First-principles data

According to DFT (LDA), ordered Sc₀.₅In₀.₅N in R-3m has a computed max. energy gap near EF of 0.871 eV and a computed HOMO-LUMO energy gap ΔEHL of 0.871 eV.

At the DFT-PBE level, LiNbO3-type ZnTiO3 in R3c shows a V/N of 10.6 Å³/atom.